Simulation summary

crystal	system	functional	remark	result
gaseous BH2(vinyl)⁺	doublet, cation of: vinylborane	ωB97X-D3(BJ)	-	Hirshfeld charge on the B atom 0.30 e; least positive Hirshfeld charge on one lone H on the central B 0.02 e; most positive Hirshfeld charge on one lone H on the central B 0.03 e; Hirshfeld charge on the vinyl ligand 0.65 e; Hirshfeld spin population on the B atom 0.06; lowest Hirshfeld spin population on one lone H on the central B 0.02
gaseous BBr2(SH)	name: dibromo(sulfanyl)borane	ωB97X-D3(BJ)	-	Hirshfeld charge on the B atom 0.07 e; Hirshfeld charge on each Br atom -0.04 e; Hirshfeld charge on the sulfanyl ligand 0.03 e
gaseous BMe2(NH3)	name: amminedimethylboron	ωB97X-D3(BJ)	-	Hirshfeld charge on the B atom -0.06 e; Hirshfeld charge on each methyl ligand -0.16 e; Hirshfeld charge on the ammine ligand 0.38 e; Hirshfeld spin population on the B atom 0.67; Hirshfeld spin population on each methyl ligand 0.1; Hirshfeld spin population on the ammine ligand 0.12
gaseous BMe2I	name: iododimethylborane	ωB97X-D3(BJ)	-	Hirshfeld charge on the B atom 0.15 e; Hirshfeld charge on each methyl ligand -0.04 e; Hirshfeld charge on the I atom -0.07 e
gaseous BOCl⁺	doublet, cation of: chlorooxoboron	ωB97X-D3(BJ)	-	Hirshfeld charge on the B atom 0.57 e; Hirshfeld charge on the O atom 0.07 e; Hirshfeld charge on the Cl atom 0.35 e; Hirshfeld spin population on the B atom 0.05; Hirshfeld spin population on the O atom 0.84; Hirshfeld spin population on the Cl atom 0.12
gaseous BF2Cl⁻	doublet, anion of: chlorodifluoroborane	ωB97X-D3(BJ)	the ion is at best metastable	Hirshfeld charge on the B atom -0.10 e; Hirshfeld charge on each F atom -0.27 e; Hirshfeld charge on the Cl atom -0.36 e; Hirshfeld spin population on the B atom 0.73; Hirshfeld spin population on each F atom 0.07; Hirshfeld spin population on the Cl atom 0.12
gaseous BMe(OEt)⁻	singlet, anion of: ethoxo(methyl)boron	ωB97X-D3(BJ)	-	Hirshfeld charge on the B atom -0.37 e; Hirshfeld charge on the methyl ligand -0.29 e; Hirshfeld charge on the ethoxo ligand -0.34 e
gaseous BCl2(dmae)⁺	doublet, cation of: dichloro(2-dimethylaminoethoxy)borane	ωB97X-D3(BJ)	-	Hirshfeld charge on the B atom 0.15 e; least positive Hirshfeld charge on one Cl atom -0.04 e; most positive Hirshfeld charge on one Cl atom 0.09 e; Hirshfeld charge on the 2-dimethylaminoethoxo ligand 0.80 e; Hirshfeld spin population on the B atom 0.01; lowest Hirshfeld spin population on one Cl atom 0.01
gaseous B(OH)⁺	doublet, cation of: hydroxoboron	ωB97X-D3(BJ)	-	Hirshfeld charge on the B atom 0.75 e; Hirshfeld charge on the hydroxo ligand 0.25 e; Hirshfeld spin population on the B atom 0.98; Hirshfeld spin population on the hydroxo ligand 0.01
gaseous BF3(SMe2)⁻	doublet, in loosely held pieces, anion of: (dimethyl sulfide)trifluoroboron	ωB97X-D3(BJ)	-	Hirshfeld charge on the B atom 0.15 e; least positive Hirshfeld charge on one F atom -0.27 e; most positive Hirshfeld charge on one F atom -0.25 e; Hirshfeld spin population on the B atom 0.00; Hirshfeld spin population on each F atom 0.00
gaseous BHBr2	name: dibromoborane	ωB97X-D3(BJ)	-	Hirshfeld charge on the B atom 0.11 e; Hirshfeld charge on the H atom -0.04 e; Hirshfeld charge on each Br atom -0.04 e
gaseous BCl2	name: boron dichloride	ωB97X-D3(BJ)	-	Hirshfeld charge on the B atom 0.08 e; Hirshfeld charge on each Cl atom -0.04 e; Hirshfeld spin population on the B atom 0.74; Hirshfeld spin population on each Cl atom 0.13
gaseous BCl3(NCMe)⁺	doublet, cation of: (acetonitrile)trichloroboron	ωB97X-D3(BJ)	-	Hirshfeld charge on the B atom 0.15 e; least positive Hirshfeld charge on one Cl atom -0.02 e; most positive Hirshfeld charge on one Cl atom 0.17 e; Hirshfeld charge on the acetonitrile ligand 0.53 e; Hirshfeld spin population on the B atom 0.02; lowest Hirshfeld spin population on one Cl atom 0.00
gaseous BH(CO)⁻	doublet, anion of: carbonylhydridoboron	ωB97X-D3(BJ)	-	Hirshfeld charge on the B atom -0.31 e; Hirshfeld charge on the H atom -0.10 e; Hirshfeld charge on the carbonyl ligand -0.59 e; Hirshfeld spin population on the B atom 0.47; Hirshfeld spin population on the H atom 0.03; Hirshfeld spin population on the carbonyl ligand 0.50